{"formula": "Fe2CoAl", "sg": "P4/mmm", "case": "neutral N in an interstitial position (N_i), 32-atom cell", "xc": "GGA-PBE", "maximum host-atom displacement [Å]": 0.099}
{"formula": "Mg4PbP2As2", "sg": "P4/mmm", "case": "neutral F in an interstitial position (F_i), 36-atom cell", "xc": "r2SCAN meta-GGA", "maximum host-atom displacement [Å]": 0.124}
{"formula": "ZrTi3O8", "sg": "Pm", "case": "neutral Ti self-interstitial (Ti_i), 24-atom cell", "xc": "r2SCAN meta-GGA", "maximum host-atom displacement [Å]": 0.397}
{"formula": "GeC3", "sg": "P-4m2", "case": "neutral C vacancy (V_C) (next to 2 C), 32-atom cell", "xc": "GGA-PBEsol", "maximum host-atom displacement [Å]": 0.329}